Calculated properties

gaseous SCl2, name: sulfur dichloride | ωB97X-D3(BJ) | S–Cl interatomic distance (central atom to ligand) 2.007 Å | θ(Cl–S–Cl) 103 degrees